Calculations on the (11-20) surface of SnSiGe2 (R3m) (4.1 Å layer with hydrogen surface passivation) with GGA-PBEsol yield a γ (relative to bulk and molecular H2) of 0.274 J m⁻². Calculations on an As dopant on a Se site (next to 3 Sn) in TaSnSe4 (P-3m1) (1/16 substitution) with PBE+D3(BJ) yield a substitution energy E_sub of 1.27 eV. With r²SCAN+D3(BJ), we obtain for a 2D sheet of 4H-gallium selenide (number of layers: 2) a conduction band minimum below the vacuum level of 3.75 eV. Measurements on GaSe (phase not stated) find an electron affinity of 3.35 eV. With HSE, we obtain for a 2D sheet of GST124 (R3m) (thickness 1 layer) (remark: doubtful) a conduction band minimum below the vacuum level of 4.12 eV.